First-principles data

## RhSrAs (space group P6$_3$/mmc, hexagonal)
PBEsol results
formation energy: -0.79 eV atom⁻¹

## TaHfC$_2$ (space group P4/nmm, tetragonal)
r²SCAN-L results
remark: doubtful: it includes the strain energy of another functional's geometry
formation energy: -0.92 eV atom⁻¹

## Ga$_3$AlSe$_2$S$_2$Te$_2$ (space group P1, triclinic)
MS-PBEl results
remark: doubtful: it includes the strain energy of another functional's geometry
formation energy: -0.61 eV atom⁻¹

## gallium tantalate (space group I4$_1$md, tetragonal)
PBEsol results
formation energy: -2.46 eV atom⁻¹

## Ag$_2$ClF$_2$ (space group Fddd, orthorhombic)
HSE06 results
remark: doubtful: it includes the strain energy of another functional's geometry
formation energy: -0.82 eV atom⁻¹

## AuHg$_3$Pt$_4$Zr (space group Fmm2, orthorhombic)
MACE-MPA-0 (machine-learned potential) results
remark: doubtful: it relaxed to a cell whose proportions differ from the given one's by over 8%
formation energy: -0.15 eV atom⁻¹

## AlZnPS (space group R3m, rhombohedral)
PET-MAD-S 1.6+D3(BJ) (machine-learned potential) results
formation energy: -0.90 eV atom⁻¹

## La5PbSiO12 (space group C2)
r²SCAN results
formation energy: -3.03 eV atom⁻¹

## SnPtTa4S12 (space group P-1)
rev-vdW-DF2 results
formation energy: -0.94 eV atom⁻¹

## PbHg$_3$Te$_4$ (space group Pm$\bar{3}$m, cubic)
PBEsol results
formation energy: -0.10 eV atom⁻¹

## Pd$_8$SbSe$_2$ (space group C2/m, monoclinic)
PET-OMAD-S (machine-learned potential) results
formation energy: -0.29 eV atom⁻¹

## CdHg3Zn6S10 (space group Pm)
PBEsol results
formation energy: -0.57 eV atom⁻¹

## Y4Al2O (space group I4/mmm)
MACE-MPA-0 (machine-learned potential) results
formation energy: -1.06 eV atom⁻¹

## Ge$_8$Se$_3$STe$_4$, atomically thin sheet
PET-MAD-S 1.6 (machine-learned potential) results
remark: doubtful: it relaxed to a cell whose proportions differ from the given one's by over 8%
formation energy: -0.04 eV atom⁻¹

## InBaP (space group Pnma, orthorhombic)
PBEsol results
formation energy: -0.80 eV atom⁻¹

## Cr2Al3 (space group P4132)
mBEEF results
remark: doubtful: it includes the strain energy of another functional's geometry
formation energy: -0.02 eV atom⁻¹
lab value: Cr0.4Al0.6 (alloy): formation enthalpy = -3.6 kcal/mol

## L21 InAg$_2$Y
LDA results
remark: doubtful: it includes the strain energy of another functional's geometry
formation energy: -0.45 eV atom⁻¹

## Ga$_2$In$_2$AsSb$_3$ (space group P3m1, trigonal)
r²SCAN+D3(BJ) results
formation energy: -0.18 eV atom⁻¹

## Ag$_2$BeSiSe$_4$ (space group I$\bar{4}$, tetragonal)
WC results
remark: doubtful: it includes the strain energy of another functional's geometry
formation energy: -0.37 eV atom⁻¹

## CoRh3Pt2Al8 (space group Cm)
r²SCAN results
formation energy: -0.90 eV atom⁻¹

## SnMgK$_2$Te$_4$ (space group I$\bar{4}$2m, tetragonal)
SOGGA results
formation energy: -0.69 eV atom⁻¹

## Sn$_2$Au$_3$Pd$_4$ (space group C2/m, monoclinic)
r²SCAN+D3(BJ) results
remark: doubtful: it includes the strain energy of another functional's geometry
formation energy: -0.34 eV atom⁻¹

## clinopyroxene FeCaGe$_2$O$_6$
r²SCAN results
formation energy: -2.08 eV atom⁻¹

## NiMgN (space group P4/mmm, tetragonal)
r²SCAN results
formation energy: -0.44 eV atom⁻¹

## Ni$_2$PdPtFe$_2$ (space group P4/mmm, tetragonal)
PET-OMat-S (machine-learned potential) results
formation energy: -0.07 eV atom⁻¹

## Ag7In3 (space group C2/m)
r²SCAN results
formation energy: -0.04 eV atom⁻¹

## Pb4SnS5 (space group C2/m)
LDA results
remark: doubtful: it includes the strain energy of another functional's geometry
formation energy: -0.58 eV atom⁻¹

## SnPb$_2$CaTe$_2$S$_2$ (space group P2/m, monoclinic)
MACE-MPA-0 (machine-learned potential) results
remark: doubtful: the cell's symmetry or starting geometry may have kept it from a lower structure
formation energy: -0.73 eV atom⁻¹

## Zn$_4$Ni$_2$Y (space group I4/mmm, tetragonal)
PET-OMat-S (machine-learned potential) results
formation energy: -0.30 eV atom⁻¹

## GaTi$_6$N (space group R$\bar{3}$, rhombohedral)
HSE06 results
remark: doubtful: it includes the strain energy of another functional's geometry
formation energy: -0.66 eV atom⁻¹

## K2Li3Br5 (space group C2/m)
HSE06 results
formation energy: -1.80 eV atom⁻¹

## VTaGe (space group P$\bar{6}$2m, hexagonal)
mBEEF results
formation energy: -0.42 eV atom⁻¹